Calculated properties

The mean line of the regular Si atoms inside the amorphous SiO2 in a stack of atomistic model 2 of a layer of SiO$_{2}$ on top of Si$_{3}$N$_{4}$ was studied in PBEsol on HSE06 geometries (remark: one small model of the interface; the frozen core made Si's shifts 12% too large in test molecules), where its std. dev. over atoms of the initial-state Si 2p BE shift equals 0.23 eV.
Within PBEsol on HSE06 geometries, the mean line of the regular Si atoms inside the Si in a stack of SiO$_{2}$/Si(110) stack (structure 2) (remark: one small model of the interface; the frozen core made Si's shifts 12% too large in test molecules) is found to have a std. dev. over atoms of the initial-state Si 2p BE shift of 0.09 eV.
Within PBEsol on HSE06 geometries, the mean line of the regular Si atoms inside the Si in a stack of Hf$_{0.5}$Zr$_{0.5}$O$_{2}$/SiO$_{2}$ on a (001)-oriented silicon substrate (remark: one small model of the interface; the frozen core made Si's shifts 12% too large in test molecules) is found to have a std. dev. over atoms of the initial-state Si 2p BE shift of 0.07 eV.
Within PBEsol on HSE06 geometries, the mean line of the regular Si atoms inside the Si0.5Ge0.5 in a stack of SiO2 on relaxed Si0.5Ge0.5(001) (remark: one small model of the interface; the alloy is an ordered stand-in; the frozen core made Si's shifts 12% too large in test molecules) is found to have a std. dev. over atoms of the initial-state Si 2p BE shift of 0.09 eV.
The mean line of the regular Si atoms inside the amorphous SiO2 in a stack of amorphous Hf$_{0.5}$Zr$_{0.5}$O$_{2}$ on an amorphous SiO$_{2}$ substrate was studied in PBEsol on HSE06 geometries (remark: one small model of the interface; the frozen core made Si's shifts 12% too large in test molecules), where its std. dev. over atoms of the initial-state Si 2p BE shift equals 0.19 eV.